Calculated properties

Mn2PdNi in No. 139; PBEsol (remark: not the ground state); ρ: 8.642 g/cm3; average nearest-neighbor distance ⟨d_NN⟩: 2.590 angstrom; cell parameter a: 4.028 angstrom; lattice constant c: 6.514 angstrom; Ni–neighbour distance averaged over the 8 closest atoms: 2.590 angstrom; Pd–neighbour distance averaged over the 8 closest atoms: 2.590 angstrom
BaCsI3 in No. 62, (001) slab, thickness t = 10.1 Å; HSE06@PBE; calculated energy gap: 4.66 eV
zinc-blende CdTe in F-43m, Al substituting for Cd, 1 in 16; PBEsol (remark: doubtful); substitution energy: 0.74 eV
Ga3Al3As3Bi2Sb in No. 8, (010) slab, thickness t = 6.4 Å; PBE; calculated energy gap: 0.18 eV
NbSnS4 in P2/m; LAK; density of electronic states g(E) within roughly 0.4 eV on either side of the Fermi level: 0.343 states/eV per atom
SnSi4C5 in No. 156, Ga_Si (site 3 of 4), 25% Ga-doped; PBE; calculated largest energy gap near the Fermi level: 0.925 eV; calculated E_LUMO − E_HOMO: 0.000 eV
InAl4GaN6 in Cm; optB86b-vdW; hole effective mass m_h* harmonically averaged over directions: 0.903 mₑ
In4Te2SeS in No. 8, 2D form, number of layers: 2; HSE06; calculated energy gap: 1.41 eV
In3PAsSb in No. 156, (11-20) slab, thickness t = 8.7 Å; PBEsol; calculated direct band gap: 0.876 eV
Al4SiO8 in No. 12, Al_i×, 26 atoms per supercell, pure elements as reference; SevenNet-l3i5 (machine-learned potential); ΔE_f: 2.99 eV
AlSb in F-43m, (110) surface, 6.5 Å film; r2SCAN; γ_surf: 0.69 J/m^2
AuCu3-type YIn3 in Pm-3m, (111) surface, 10.7 Å film; PBE; average nearest-neighbor distance ⟨d_NN⟩: 3.222 angstrom; slab thickness between the outermost nuclei: 8.442 angstrom; shortest interatomic distance d_min: 3.189 angstrom
GeHf5N8 in No. 6, C_N (site 4 of 8), 12.5% C-doped; HSE06@PBE; calculated E_LUMO − E_HOMO: 1.999 eV; cell spin magnetic moment: 1 μ_B; largest atomic spin magnetic moment: 0.233 μ_B
MgCdCl4 in C2/m; PBE+D3(BJ) (remark: without LO-TO splitting); highest optical phonon frequency at Γ: 297 cm^-1
B1 cesium iodide, Br_I, 1 of 16 replaced; SevenNet-l3i5 (machine-learned potential); substitution energy: -0.42 eV
ThSb2 in P4/nmm, (100) surface, 6.5 Å film; r2SCAN+rVV10; density of electronic states g(E) within roughly 0.2 eV on either side of the Fermi level: 0.790 states/eV per atom
ZrSeTe in No. 156; PBE+D3(BJ); density of electronic states g(E) within roughly 0.4 eV on either side of the Fermi level: 0.270 states/eV per atom
hafnium disulfide in No. 122; PBE0@PBE; calculated energy gap: 4.24 eV; vs observed: HfS2 (P-3m1): band gap = 1.9 eV
GeSc2S4 in No. 119, (100) slab, thickness t = 5.2 Å; PBE; calculated direct band gap: 1.761 eV
ScYSi2O7 in No. 5; PBE; calculated largest energy gap near the Fermi level: 4.733 eV; calculated E_LUMO − E_HOMO: 4.733 eV
beta-PbLi in No. 221; MACE-MPA-0 (machine-learned potential); ΔE_f: -0.27 eV/atom; vs observed: formation enthalpy = -61.2 kJ/mol (β-brass type, 298 K)
TiZrTe4, 2D form; PBEsol; cell parameter a: 3.776 angstrom; b-axis lattice constant: 6.562 angstrom; thickness t measured between outermost atomic centres: 3.612 angstrom
Al2Ga2N3P in No. 8, N_P×, 32 atoms per supercell, pure elements as reference; PBE; ΔE_f: -2.12 eV
tungsten mononitride, thin (11-20)-oriented layer, ~7 Å thick, outermost W replaced by Ta; vdW-DF-cx; density of electronic states g(E) within roughly 0.2 eV on either side of the Fermi level: 0.492 states/eV per atom